the transition state for diffusion of B into the Rh(100) surface, 1.7 B atoms/nm², between its most stable site up to 2.15 Å deep and that 2.15 to 4.3 Å deep
functional: rev-vdW-DF2
B vibrational frequency (lower of two transverse modes, frozen lattice): 398 cm-1
B local vibrational mode (LVM) frequency, higher of two normal to the migration path, host frozen: 751 cm-1